1. hexagonal C1 Mo1 [P-6m2], Rh in solid solution, chemical-potential range limited by precipitation of the pure elements or by vacancies forming spontaneously, without other compounds as competing phases: r2SCAN meta-GGA (remark: this method missed its lab check; this route is in doubt) equilibrium activation energy of diffusion by C vacancies, from its most stable site (Mo-rich) 7.72 eV, equilibrium activation energy of diffusion by C vacancies, from its most stable site (C-rich) 9.01 eV